Simulation summary

gas-phase dissociation Ni(EtCp)(OH)⁺ → Ni(EtCp)⁺ + OH
functional: ωB97M-V//ωB97X-D3(BJ)
remark: not checked against measurements; spin-contaminated; a ground state's spin is unsure
dissociation energy D_0: 2.91 eV

tetragonal CuAl₂ (copper dialuminide) (#140), (211) surface plane, outer planes as cut: Cu/Cu/Al/Al at depths of 0.0/1.2/1.4/1.7 Å, axes: 6.0 × 6.0 × 4.9 Å
functional: rev-vdW-DF2
remark: not checked against measurements
surface energy σ (at mid-range chemical potentials): 1.7 J/m²
surface energy σ (Al-poor limit): 1.6 J/m²
surface energy σ (Al-rich limit): 1.7 J/m²

interstitial O at the asymmetric 33.6° grain boundary (-2 -13 5)/(-3 -3 2) (Σ33) in bcc Mo, site ranked 86 of 90 from the most stable by a learned potential, 0.72 solute atoms per nm²
functional: LAK + Landauer transport
remark: the same calculation in r2SCAN missed its lab check on pure metals' clean boundaries
segregation-induced change in GB specific resistance: 0.13 fΩ m²
resistance–area product (RA): 1.02 fΩ m²
average probability that an electron coming from the (2̄ 1̄3 5) grain is reflected: 54.6 %
average probability that an electron coming from the (3̄ 3̄ 2) grain is reflected: 54.1 %
G/A (Landauer): 0.5351 ×10¹⁵ S/m²

gas-phase dissociative ionization e⁻ + tBuSH → CH3C(CH2)(CH3)SH + H⁺ + 2 e⁻, parent molecule: tert-butanethiol
functional: ωB97M-V//ωB97X-D3(BJ)
remark: not checked against measurements
thermochemical onset at 0 K: 17.73 eV

free pair of neutral titanium and molybdenum atoms, lowest-lying state found, unrestricted orbitals
functional: scalar-relativistic MP2
remark: unlike r2SCAN's
2M_S at R = 0.45 Å: 0.00
2M_S at R = 1.6 Å: 0.00
2M_S at R = 1.8 Å: 0.00

hydrolysis of the Si–O bond in the SiO₂ cluster model SiF₃-OSi(OH)₃ by H2O in aqueous solution, pure water, 3 explicit water molecules added, via the associative pathway
functional: LC-ωPBE-D3(BJ)/SMD//B3LYP-D4
remark: this method missed its lab check
Gibbs free energy of the fourth transition state (Si-O bond cleavage) relative to the separated reactants at 25 °C: 29.9 kJ/mol
Gibbs free energy change from the separated reactants to the product complex at 25 °C: 9.8 kJ/mol

amorphous oxide with a metal composition of In:Ga:Zn = 1:4:1, O atom (bonded to 3 Ga; 3.51 Å from the defect) at interstitial H (charge +1; as a hydroxyl; nearest metals Ga at 2.5 Å, In at 2.7 Å, Ga at 2.8 Å, In at 3.1 Å and Ga at 3.2 Å)
functional: HSE06 on r2SCAN geometries
remark: such values missed their lab check; a learned potential made the glass
C_Q(¹⁷O): 6.78 MHz

amorphous form of Ga₂O₃, O atom (bonded to 3 Ga at 1.82 to 2.00 Å), quenched structure 3, no defects
functional: LAK on r2SCAN geometries
remark: such values missed their lab check; a learned potential made the glass
C_Q(¹⁷O): 5.64 MHz

a-In-Ga-O (cation ratio In:Ga = 1:1), O atom (bonded to 1 In and 2 Ga; 3.08 Å from the defect) at an O vacancy (charge +2; the missing O was bonded to 3 In and 1 Ga; nearest metals In at 2.2 Å, Ga at 2.3 Å, In at 2.5 Å, In at 2.6 Å and Ga at 3.8 Å)
functional: HSE06 on r2SCAN geometries
remark: such values missed their lab check; a learned potential made the glass; the sign means little, as η is near 1
C_Q(¹⁷O): 4.43 MHz

free pair of neutral zirconium and ruthenium atoms, lowest-energy state found, classical scattering from the repulsive branch, Ru incident on Zr at rest, as a function of laboratory energy
functional: scalar-relativistic r2SCAN
remark: not checked against measurements
elastic stopping cross section at 211 eV: 458 eV Å²
elastic stopping cross section at 632 eV: 935 eV Å²
elastic stopping cross section at 2108 eV: 1830 eV Å²
elastic stopping cross section at 6324 eV: 2890 eV Å²

CHCHCHCCH* → CHCHCH* + CHC* step on Si-terminated RhSi(011), MnP prototype, with b < a < c
functional: harmonic transition-state theory on r2SCAN+rVV10//rev-vdW-DF2
remark: the same calculation in rev-vdW-DF2 missed its lab check on barriers
log10 of the forward rate coefficient in s⁻¹ at 200 °C: -1.9
log10 of the forward rate coefficient in s⁻¹ at 300 °C: 0.8
log10 of the forward rate coefficient in s⁻¹ at 400 °C: 2.7
common logarithm of the rate constant of the back reaction in s⁻¹ per site, at 300 °C and unit coverages: 1.0

clean Ru(0001) surface, Cl atom (bonded to 3 Ru of the surface; one of 3 alike) of reacted PCl3 (split into P (on Ru) and 3 × Cl (on Ru)), coverage 0.99 × 10¹⁴ cm⁻²
functional: r2SCAN ΔSCF on r2SCAN+rVV10 geometries
remark: not checked against measurements; other products may be lower
Cl 2p3/2 BE shift (after adding the work function of the surface without adsorbates, reference: Cl attached to P in PCl₃ vapor): -2.55 eV
Cl 2p3/2 XPS shift due to initial-state effects, relative to P-bound Cl in PCl₃ vapor, after adding the work function of the surface without adsorbate: 0.53 eV
electronic relaxation part of the work-function-corrected chlorine 2p3/2 XPS shift vs. Cl attached to P in PCl₃ vapour (Φ of the adsorbate-free surface added): -3.08 eV

NH₂/NH-terminated β-Si₃N₄(0001) (6.0 NH₂/nm², 6.0 NH/nm²), etch step (*N)2(*NH)Si(SH) + H2O(g) → (*N)2(*NH)Si(OH) + H2S(g) (H2O replacing SH), 1.50 nm² slab model
functional: r2SCAN+rVV10
remark: this method missed its lab check on barriers; a higher saddle may lie on the way
E_act (adsorbed reactants → TS): 1.78 eV
transition-state energy relative to the separated reactants: 1.36 eV
reverse barrier from the adsorbed products: 2.39 eV

SiH₄ on an a-HfO₂ surface with an OH density of 6.7 nm⁻², associative (non-dissociative) adsorption at 0.84 nm⁻²
functional: r2SCAN+rVV10
remark: not checked against measurements; one small patch, and a learned potential made the glass
adsorption energy (negative if bound): -0.40 eV

model native oxide of W: a-WO₃, 4.1 OH nm⁻², reaction O-[C3H9Si]* + Hf(NMe2)4 → O-Hf(NMe2)3* + [C3H9Si]NMe2 (Hf(NMe2)4 = tetrakis(dimethylamido)hafnium) at a full inhibitor layer of (dimethylamino)trimethylsilane (bound by SiMe3(NMe2) + H* → SiC3H9* + C2H7N; 2.7 per nm²), supercell area 1.46 nm², p_gas = 10 Pa
functional: transition-state theory on rev-vdW-DF2//r2SCAN+rVV10
remark: not checked against measurements; a lower path may exist; a surface atom is drawn up, over an unknown barrier; an unconfirmed saddle; one patch of a glass that a learned potential made; with estimated vibrations
Arrhenius activation energy of the reaction from the adsorbed state at 250 °C: 2.45 eV
lg(k/s⁻¹) for the reaction starting from the adsorbed state, 250 °C: -14.1
decadic logarithm of the reverse reaction rate constant, k in s⁻¹, at 250 °C: 1.6
log10 of the reaction probability per impingement at T = 250 °C: -28.8

amorphous InGaZnO₄ surface with OH at an areal density of 6.9 nm⁻², N atom (in C6H17N2OZr; bonded to 2 C and Zr, and to Ga of the surface) of the adsorbed product of the step O-Zr(NEtMe)3* + H2O → O-Zr(NEtMe)2(OH)* + HNEtMe (earlier: Zr(NEtMe)4 binds at O-H and loses NEtMe as HNEtMe), coverage 0.86 × 10¹⁴ cm⁻²
functional: r2SCAN ΔSCF on r2SCAN+rVV10 geometries
remark: its lab check passed, but had no case like this; one small patch, and a learned potential made the glass; the surface is metastable, as it has a lower form; the product may have lower forms
N 1s binding energy (referenced to the vacuum level of the adsorbate-free surface, calibrated to one measured line): 403.48 eV

TiN(111), with a full layer of O in the places of the next N, and H on one O in three, carrying the product of Mo(CO)6 → Mo(CO)5* + CO, reaction Mo(CO)5* + H2 → Mo(CO)5(H2) (which leaves the surface), supercell area 0.93 nm², p_gas = 10 Pa
functional: transition-state theory on r2SCAN+rVV10
remark: not checked against measurements; the precursor's own reaction is doubtful
Arrhenius activation energy of the reaction from the adsorbed state at 250 °C: 0.89 eV
base-10 logarithm of the Arrhenius A factor for reaction from the adsorbed precursor state in s⁻¹ at 250 °C: 12.2
lg(k/s⁻¹) for the reaction starting from the adsorbed state, 250 °C: 3.6
decadic logarithm of the reverse reaction rate constant, k in s⁻¹, at 250 °C: 7.8
log10 of the reaction probability per impingement at T = 250 °C: -9.5

the gas-phase dissociative electron attachment e⁻ + SiMe3Et → SiMe2Et⁻ + CH3
functional: PBE0-D3(BJ)//ωB97X-D3(BJ)
remark: not checked against measurements
thermochemical onset at 0 K: 3.02 eV

gaseous RhH(OH)Cl(PF3)2
functional: ωB97X-D3(BJ)
remark: a species has a lower, rearranged form
electric dipole moment: 3.96 D

4H-silicon carbide, N–O defect pair (N_C–Oᵢ), 4H polytype, charge 0, spin 1/2, on the quasi-cubic site of C, about Cs symmetry, nucleus: C with 4 Si at 1.85 to 1.88 Å, 1.85 Å from the atom with the most spin, mean of 2 alike
functional: PBEsol on HSE06 geometries
remark: this charge is never the stable one
A_iso(¹³C): 21.2 MHz
dipolar ¹³C hyperfine coupling constant T (A∥ = a_iso + 2T): 2.32 MHz
integrated spin magnetization in the atom's Voronoi volume: 0.037 electrons

bare Pt(111), dimethylbis(methylcyclopentadienyl)hafnium adsorbed, 1.07 nm² cell
functional: r2SCAN+rVV10
remark: a lower, reacted state exists; its electronic state is in doubt
molecular adsorption energy (negative if bound): -2.34 eV

gas-phase reaction TaEtCl4 → TaCl4 + Et
functional: r2SCAN-D4//PBE0-D3(BJ)
enthalpy of bond dissociation at 298 K: 200.8 kJ/mol

bulk Co (P63/mmc), etch reaction Co(s) + 4 CO(g) → Co(CO)4(g)
functional: r2SCAN+rVV10
energy of the overall reaction per atom removed: -2.29 eV

Si(001)-(2×1) surface covered with adsorbed chlorine, band of the antisymmetric Si-Cl stretch of Cl bonded to Si (2 modes per cell) at the reacting site after the step SiCl2(g) + Cl* → SiCl3* (at a surface Si atom), A_cell = 2.4 nm²
functional: GGA-PBEsol
remark: the product may have lower forms
⟨d⟩ of the stretching bonds: 2.039 Å